Computed values

O'3-NiNaO₂; Boltzmann equation in the hybrid HSE06 (remark: without scattering by spins); lattice thermal conductivity anisotropy κ_max/κ_min at 300 K (HSE06): 4.41; lowest principal lattice thermal conductivity κ_lat at T = 300 K with the HSE06 hybrid functional: 7.56 W/mK; average lattice thermal conductivity at 300 K from the Boltzmann transport equation (HSE06): 17.53 W/mK